{"compound": "ordered Ga0.5Al0.5As0.5Sb0.5", "space_group": "R3m", "method": "PBEsol0", "volume per atom [A^3/atom]": 25}
{"compound": "W3Rh2Pt", "space_group": "P3m1", "method": "SevenNet-l3i5 (machine-learned potential)", "volume per atom [A^3/atom]": 15}
{"compound": "Mo6IrAl", "space_group": "P4/mmm", "method": "PET-MAD-S 1.6 (machine-learned potential)", "volume per atom [A^3/atom]": 15}
{"compound": "InGa2N3", "space_group": "Imm2", "method": "PBEsol", "volume per atom [A^3/atom]": 13}